The reaction C4H7O* → C3H7* + CO* at a full inhibitor layer of butanal (bound by butanal → C4H7O* + ½ H2; 5.4 per nm²) on bare platinum(111) (1.67 nm² periodic slab model) was studied in r2SCAN+rVV10 (remark: the reference surface relaxed to a lower form), where its Bader net atomic charge of the reacting Pt at the saddle point equals 0.08 e.